otherwise Cl-terminated Ge(001)-(2×1), reaction SiH3Cl(g) → SiH3* + Cl* (dissociative adsorption) at the two atoms of one dimer (bare Ge and bare Ge), periodic surface cell, 2.56 nm² / rev-vdW-DF2//r²SCAN+rVV10 (remark: not checked against measurements) / precursor-state adsorption energy before reaction (negative = bound) -0.67 eV / E_rxn (product vs. separated reactants) -1.20 eV
Si(100) 2×1 with both atoms of every dimer bearing one Cl, etch step (*Si)2SnCl2 + Cl(g) → (*Si)SnCl3 + *Si• (Cl• breaking the Sn-Si back bond, from the Sn side; once the site has reacted with 1 Cl2; Sn in place of the reacting Si atom), 1.18 nm^2 surface supercell / rev-vdW-DF2//r²SCAN+rVV10 (remark: not checked against measurements; includes the strain of a crowded layer; without the halogen atom's spin-orbit coupling) / adsorption energy of the unreacted molecule (negative = exothermic) -0.57 eV / product energy with respect to the separated reactants -1.73 eV
(101)-oriented alpha-cristobalite SiO2 with a silanol number of 4.9 OH/nm2 (all single silanols), reaction O-NbF4* + H2O → O-NbF3(OH)* + HF (co-reactant's ligand exchange; following O-H* + NbF5 → O-NbF4* + HF; the grafted Nb is bonded to one O and one OH of the surface), slab area 1.63 nm² per cell / RPBE//r²SCAN+rVV10 (remark: not checked against measurements) / energy of adsorption of the unreacted species (exothermic taken as negative) -0.45 eV / overall reaction energy ΔE (isolated reactants → isolated products) 0.50 eV / ΔE_rxn (separated reactants → separated products, best site found) 0.36 eV / energy of reaction with all products still adsorbed, relative to the isolated reactants 0.26 eV / volatile by-product desorption energy 0.24 eV